DFT results

[DFT (r2SCAN)] hexagonal lanthanum oxide [P-3m1], substitutional chromium on the lanthanum site, total magnetization (μB): 1 for q = +2, 2 for q = +1 (remark: such values missed their lab check): energy released on relaxing charge state +2 from the equilibrium geometry of charge state +1 to its own = 1.01 eV, electron–phonon coupling strength (Huang–Rhys factor) in charge state +2, from the geometry of charge state +1 = 28, effective phonon energy ħΩ in charge state +2, along the +2/+1 configuration coordinate = 31 meV, energy released on relaxing charge state +1 from the equilibrium geometry of charge state +2 to its own = 1.13 eV, electron–phonon coupling strength (Huang–Rhys factor) in charge state +1, from the geometry of charge state +2 = 31, effective phonon energy ħΩ in charge state +1, along the +2/+1 configuration coordinate = 32 meV
[LDA on r2SCAN+rVV10 geometries] shorted metal-ferroelectric-metal structure of Pca2_1 Hf₀.₅Zr₀.₅O₂(001) with Ti-terminated TiN(111) as top and bottom electrodes, 8 cation planes thick, ordered alloy, rock-salt TiN strained to fit the film, abrupt single-domain model, polarization counted from cubic fluorite, with 1 O removed for each outermost cation at its top interface, polarized toward the top interface (remark: not checked against measurements; a band edge is near the Fermi level in r2SCAN+rVV10, so carriers may spill into the film; electrons in the film probably pin an interface's barrier; the reference film became distorted at an interface): shift in the top-electrode electron injection barrier, referenced to the stoichiometric interface = -0.14 eV